| crystal | space group | system | method | remark | result |
|---|---|---|---|---|---|
| elementary step *CH3CH2CH2 → *CH3CHCH2 + *H over Sc/Si-terminated ScSi(010) (lattice parameters ordered c < a < b) | - | - | rev-vdW-DF2 | - | C-H distance in the transition state (breaking bond) 1.74 Å; magnitude of the transition state's imaginary frequency (rigid slab) 393 cm-1; net Bader charge on the adsorbate in the transition state -0.68 e; zero-point correction to the forward barrier -0.15 eV |
| non-crystalline In–Ga–Zn oxide with [In]:[Ga]:[Zn] = 5:1:3 | - | Zn atom (bonded to 5 O at 1.98 to 2.10 Å), non-defective cell, melt-quench realization 6 | LAK on r²SCAN geometries | such values missed their lab check; a learned potential made the glass; the sign means little, as η is near 1 | quadrupole coupling C_Q of ⁶⁷Zn -12.3 MHz |
| In2O3 with an amorphous structure | - | In atom (with a share of the trapped electrons; neighbours O at 2.14, 2.20, 2.20, 2.28 and 2.30 Å; nearest metal In at 3.14 Å; 2.22 Å from the defect) at an O vacancy (charge 0; the missing O was bonded to 4 In; nearest metals In at 2.0 Å, In at 2.2 Å, In at 2.5 Å, In at 2.5 Å and In at 3.4 Å) | LAK on r²SCAN geometries | such values missed their lab check, which had only other elements; a learned potential made the glass; it may ionize in a larger cell; the sign means little, as η is near 1 | quadrupole coupling C_Q of ¹¹⁵In 141 MHz; field-gradient asymmetry η 0.88 |
| nickel monosilicide (NiSi) | Pnma | Cl on Si's site near Si on Ni's site | r²SCAN + defect scattering theory | not checked against measurements; another form has nearly the same energy | residual resistivity in the dilute limit (averaged over directions) 40.9 μΩ cm per at.%; residual resistivity in the dilute limit (along a) 36.3 μΩ cm per at.%; residual resistivity in the dilute limit (along b) 35.6 μΩ cm per at.%; residual resistivity in the dilute limit (along c) 50.8 μΩ cm per at.% |
| Si0.75Ge0.25(110) strained to Si, with nitrided SiO2 on top | - | added O atom (bonded to 2 Si at 1.60 to 1.64 Å with an angle of 141°; 0.1 Å into the amorphous SiO2 from the interface) at an N dangling bond (backed by two Si) with O in place of the N (charge 0; 0.1 Å into the amorphous SiO2 from the interface) in a stack | HSE06 ΔSCF | atoms' shifts narrowly missed their lab check; one small model of the interface | core-level O 1s binding-energy shift (relative to the mean line inside the amorphous SiO2 without the defect) -1.06 eV |
| adlayer of Cp on Al/Cu-terminated θ-CuAl2(101) | - | surface cell area 1.41 nm² | rev-vdW-DF2 | - | work function (2.8 per nm²) 4.03 eV; mean Bader charge per adsorbate (2.8 per nm²) -0.66 e; work function (3.6 per nm²) 4.09 eV; mean Bader charge per adsorbate (3.6 per nm²) -0.65 e; work function (4.3 per nm²) 4.34 eV; mean Bader charge per adsorbate (4.3 per nm²) -0.68 e |
| MgZn7Se8 | F-43m | As on Zn's site, an ordered alloy, on the 4b site with 4 Se neighbours at a mean 2.47 Å, in the growth that favours it most, with chemical potentials relative to the elements of 0 eV for As and -1.47 eV for Zn | r²SCAN with HSE06 band edges | the defect may not keep this charge in a larger cell; an unsure finite-size correction; not checked against measurements | formation energy with Fermi level at valence band top (charge +3) 0.41 eV |
| an O vacancy with added S near the interface of amorphous La2O3 on amorphous SiO2 | - | 0.5 Å into the amorphous La2O3 from interface 1 | TASK | one site in one model; includes a wider rearrangement of the stack; its depth differs with its charge; the same calculation in HSE06 missed its lab check | transition level above valence band of amorphous La2O3 (0/-2) 3.64 eV |